Calculated properties

Calculations on LiAgC2(11-20) in P-6m2 (9.4 Å thick film) with DFT-LDA yield a computed bandgap energy of 1.5 eV. In the lab, bulk SrBi2O6 (P-31m) shows an optical gap of 2.0 eV (diffuse reflectance). With GGA-PBEsol, we obtain for SrBi2O6(11-20) in P-31m (11.2 Å thick film) a computed bandgap energy of 0.8 eV. Calculations on the (11-20) surface of NaFeO6I in P312 (5.0 Å film) with HISS yield a computed bandgap energy of 3.7 eV. Calculations on a (010) slab of Y2Zr2O7 (yttrium zirconate) in C2/m (14.1 Å thick film) with HSE12 yield a computed bandgap energy of 5.5 eV.